Simulation summary

amorphous SiO2 surface with 4.1 OH groups per nm², band of the C-H stretch of CH bonded to two C and Ru (4 modes per cell) at the reacting site before the step O-H* + O-Ru(EtCp)* → (O)2Ru* + EtCpH (earlier: Ru(EtCp)(dmpd) binds at O-H and loses dmpd as Hdmpd; dmpd = 2,4-dimethylpentadienyl), in-plane cell area of 1.5 nm²
functional: GGA-PBEsol
remark: such values missed their lab check in r2SCAN+rVV10; one small patch, and a learned potential made the glass
intensity-weighted mean harmonic frequency: 3130 cm-1